First-principles data

Task: estimate the WC result for CrVNb2 (space group P4/mmm) (on the lattice of Nb2VMo).
Answer: mean density of states in a window of roughly ±0.2 eV centred on E_F 1.507 states/eV per atom and average Fermi velocity 3.753 10⁵ m/s

Q: What does GGA-PBEsol give for MnB4 (space group Immm) (+2.4% biaxial strain in the (100) plane)?
A: The mean density of states in a window of roughly ±0.2 eV centred on E_F is 0.175 states/eV per atom, the spin polarization P close to the Fermi level is -1.55 %, the maximum local spin moment is 0.533 Bohr magnetons, the E_strain is 19.19 meV atom⁻¹ and the average in-plane stress (σ_xx + σ_yy)/2 (tensile > 0) is 17.12 GPa.

Task: estimate the GGA-PBEsol result for Au3Pd4Ta2 (space group C2/m).
Answer: mean density of states in a window of roughly ±0.2 eV centred on E_F 0.325 states/eV per atom

Q: What does vdW-DF give for Sc3Se2S2 (space group C2/m)?
A: The mean density of states in a window of roughly ±0.2 eV centred on E_F is 0.476 states/eV per atom.

Task: estimate the GGA-PBEsol result for FeAc2NaSe6 (space group Fm-3m).
Answer: mean density of states in a window of roughly ±0.2 eV centred on E_F 0.775 states/eV per atom, spin polarization P close to the Fermi level -42.94 % and maximum local spin moment 1.787 Bohr magnetons

Q: What does GGA-PBEsol give for CrTiAs (space group P-62m)?
A: The mean density of states in a window of roughly ±0.2 eV centred on E_F is 0.594 states/eV per atom.

Task: estimate the r2SCAN+SOC result for Hf4Ru3Zn (space group P4/mmm) (at 2 GPa).
Answer: mean density of states in a window of roughly ±0.2 eV centred on E_F 0.204 states/eV per atom

Task: estimate the HSE12 result for WZr8 (space group I4/mmm) (-1% biaxial strain in the (001) plane).
Answer: mean density of states in a window of roughly ±0.2 eV centred on E_F 1.187 states/eV per atom

Task: estimate the GGA-PBEsol result for ZrCo2Si2 (space group I4/mmm) (-3% uniaxial strain along [100], other dimensions held).
Answer: mean density of states in a window of roughly ±0.2 eV centred on E_F 0.464 states/eV per atom, E_strain 12.73 meV atom⁻¹ and uniaxial stress (tension positive) -10.60 GPa

Q: What does rev-vdW-DF2 give for PtFeSi (space group P63/mmc) (on the lattice of FeNiSi)?
A: The mean density of states in a window of roughly ±0.2 eV centred on E_F is 0.860 states/eV per atom and the maximum local spin moment is 0.022 Bohr magnetons.

Task: estimate the r²SCAN result for Nb2W3Sn (space group Cmmm).
Answer: mean density of states in a window of roughly ±0.2 eV centred on E_F 0.556 states/eV per atom

Q: What does r²SCAN give for Au4ScCa3 (space group P4/mmm) (-3% biaxial strain in the (001) plane)?
A: The mean density of states in a window of roughly ±0.2 eV centred on E_F is 0.659 states/eV per atom and the average in-plane stress (σ_xx + σ_yy)/2 (tensile > 0) is -2.945 GPa.

Q: What does SOGGA11 give for Ni2Ag7 (space group Fmmm)?
A: The mean density of states in a window of roughly ±0.2 eV centred on E_F is 0.646 states/eV per atom and the relative total energy (I4/mmm phase taken as zero) is 13.12 meV atom⁻¹.

Task: estimate the DFT-LDA result for Al3Co4Si (space group P4/mmm) (at 2.5 GPa).
Answer: mean density of states in a window of roughly ±0.2 eV centred on E_F 0.639 states/eV per atom, spin polarization P close to the Fermi level 5.87 % and maximum local spin moment 0.261 Bohr magnetons

Task: estimate the MGGAC result for La2Ir3RhGe4 (space group P-4m2) (at 20 GPa) (remark: doubtful: the k-mesh, or the interpolation on it, may be too coarse).
Answer: mean density of states in a window of roughly ±0.2 eV centred on E_F 0.520 states/eV per atom

Task: estimate the GGA-PBEsol result for Ga2Al6Mn (space group P-62m).
Answer: mean density of states in a window of roughly ±0.2 eV centred on E_F 0.350 states/eV per atom